Within DFT (r2SCAN), a Zn atom (bonded to 4 O; 3.80 Å from the defect) at interstitial H (charge +1; as a hydroxyl; nearest metals Zn at 2.2 Å, Ga at 2.3 Å, In at 2.4 Å, In at 2.6 Å and Zn at 2.7 Å) in amorphous InGaZnO4 (remark: not checked against measurements; a learned potential made the glass; without the cell's charged background, about 0.2 eV higher per unit of positive charge; with the core hole its sign may differ) is found to have a ΔEB(Zn 1s, initial state) with respect to the pristine-film Zn average of 0.14 eV and an initial-state contribution to the Zn 1s binding energy shift, referenced to the same atom with no defect present of 0.06 eV.